Simulation summary

compound, space group, method, result
Cu2Sc2Ba3O5Te2, I4/mmm, HISS, theoretical smallest direct gap 2.638 eV; hole mass (harmonic mean over directions) 0.562 m_e; shear modulus (Hill average) 41.34 GPa; Young's modulus (Hill average) 106.2 GPa; elastic constant C11 162.5 GPa; elastic constant C12 74.65 GPa
Al2Sn2Se3S, Fmm2, PBEsol, volume 25 Å³/atom